First-principles data

Q: What does r²SCAN+rVV10 give for non-crystalline Zr21.2Hf10.1Al2.4O66.3 (remark: a learned potential made the glass)?
A: The density is 6.546 g/cm3, the tensile modulus is 130 GPa, the average cation CN is 6.33, the bond length averaged over all bonds is 2.113 angstrom and the formation energy E_f is -3.64 eV atom⁻¹.

Task: estimate the r²SCAN+rVV10 result for non-crystalline Al17.8Si10.2Hf8.3O63.7 (remark: a learned potential made the glass).
Answer: density 4.479 g/cm3, tensile modulus 123 GPa, average cation CN 4.81, bond length averaged over all bonds 1.862 angstrom and formation energy E_f -3.24 eV atom⁻¹

Task: estimate the r2SCAN result for amorphous cobalt-iron-zirconium-phosphorus (44 at.% Co, 24 at.% Fe, 13 at.% Zr and 19 at.% P) (remark: a learned potential made the glass).
Answer: density 7.508 g/cm3, average CN 12.0, bond length averaged over all bonds 2.608 angstrom and formation energy E_f -0.299 eV atom⁻¹

Q: What does r2SCAN give for amorphous cobalt-nickel-boron (57 at.% Co, 27 at.% Ni and 16 at.% B) (remark: a learned potential made the glass)?
A: The density is 8.490 g/cm3, the average CN is 12.1, the bond length averaged over all bonds is 2.413 angstrom and the formation energy E_f is 0.0565 eV atom⁻¹.

Task: estimate the r²SCAN+rVV10 result for non-crystalline Si23.6Al12.8Y2.3O44.1N17.2 (remark: a learned potential made the glass).
Answer: density 2.976 g/cm3, tensile modulus 137 GPa, average cation CN 4.27, bond length averaged over all bonds 1.786 angstrom and formation energy E_f -2.50 eV atom⁻¹

Task: estimate the r²SCAN+rVV10 result for non-crystalline germanium-arsenic-antimony-sulfur (10 at.% Ge, 11 at.% As, 17 at.% Sb and 62 at.% S) (remark: a learned potential made the glass).
Answer: density 3.367 g/cm3, tensile modulus 16.2 GPa, average CN 2.50, bond length averaged over all bonds 2.353 angstrom and formation energy E_f -0.201 eV atom⁻¹

Q: What does r²SCAN+rVV10 give for non-crystalline Hf18.4Ti8.3Lu5.2Sc2.8O65.3 (remark: a learned potential made the glass)?
A: The density is 7.869 g/cm3, the tensile modulus is 148 GPa, the average cation CN is 6.22, the bond length averaged over all bonds is 2.094 angstrom and the formation energy E_f is -3.66 eV atom⁻¹.

Q: What does r²SCAN+rVV10 give for non-crystalline Hf30.8Ba3.8O65.4 (remark: a learned potential made the glass)?
A: The density is 8.736 g/cm3, the tensile modulus is 129 GPa, the average cation CN is 6.44, the bond length averaged over all bonds is 2.196 angstrom and the formation energy E_f is -3.70 eV atom⁻¹.

Task: estimate the r2SCAN result for amorphous cobalt-nickel-zirconium-aluminum (53 at.% Co, 24 at.% Ni, 18 at.% Zr and 5 at.% Al) (remark: a learned potential made the glass).
Answer: density 8.095 g/cm3, average CN 12.3, bond length averaged over all bonds 2.631 angstrom and formation energy E_f -0.108 eV atom⁻¹

Task: estimate the r²SCAN+rVV10 result for non-crystalline Al27.5B16.1O38.3N18 (remark: a learned potential made the glass).
Answer: density 2.800 g/cm3, tensile modulus 150 GPa, average cation CN 3.95, bond length averaged over all bonds 1.721 angstrom and formation energy E_f -2.33 eV atom⁻¹

Q: What does r²SCAN+rVV10 give for amorphous aluminum barium zirconium silicon oxide (Ba/(Al+Ba+Zr+Si) = 0.25, Zr/(Al+Ba+Zr+Si) = 0.2, Si/(Al+Ba+Zr+Si) = 0.16) (remark: a learned potential made the glass)?
A: The density is 4.128 g/cm3, the tensile modulus is 77.5 GPa, the average cation CN is 5.36, the bond length averaged over all bonds is 2.199 angstrom and the formation energy E_f is -3.31 eV atom⁻¹.

Q: What does r²SCAN+rVV10 give for non-crystalline antimony-selenium (57 at.% Sb and 43 at.% Se) (remark: a learned potential made the glass)?
A: The density is 5.586 g/cm3, the tensile modulus is 24.6 GPa, the average CN is 2.74, the bond length averaged over all bonds is 2.739 angstrom and the formation energy E_f is -0.0837 eV atom⁻¹.

Q: What does r²SCAN+rVV10 give for non-crystalline antimony-selenium-sulfur (20 at.% Sb, 32 at.% Se and 48 at.% S) (remark: a learned potential made the glass)?
A: The density is 3.827 g/cm3, the tensile modulus is 15.6 GPa, the bond length averaged over all bonds is 2.400 angstrom and the formation energy E_f is -0.0225 eV atom⁻¹.

Q: What does r²SCAN+rVV10 give for non-crystalline germanium-arsenic-antimony-tellurium (26 at.% Ge, 20 at.% As, 16 at.% Sb and 38 at.% Te) (remark: a learned potential made the glass)?
A: The density is 5.567 g/cm3, the tensile modulus is 27.9 GPa, the average CN is 2.94, the bond length averaged over all bonds is 2.675 angstrom and the formation energy E_f is 0.0717 eV atom⁻¹.

Task: estimate the r²SCAN+rVV10 result for non-crystalline Hf31.9Al6.1O40.3N21.7 (remark: a learned potential made the glass).
Answer: density 9.199 g/cm3, tensile modulus 171 GPa, average cation CN 5.83, bond length averaged over all bonds 2.097 angstrom and formation energy E_f -2.90 eV atom⁻¹

Task: estimate the r²SCAN+rVV10 result for non-crystalline germanium-arsenic-tellurium (17 at.% Ge, 10 at.% As and 73 at.% Te) (remark: a learned potential made the glass).
Answer: density 5.394 g/cm3, tensile modulus 18.6 GPa, average CN 2.49, bond length averaged over all bonds 2.687 angstrom and formation energy E_f 0.0874 eV atom⁻¹